Computed values

the reaction W(CO)6(g) + 18 HCHO(g) → W(s) + 6 C2H6(g) + 12 CO2(g)
functional: ωB97M(2) with measured sublimation enthalpies
remark: the same calculation in ωB97M-V missed its lab check
ΔH(298 K) of reaction: -24.00 eV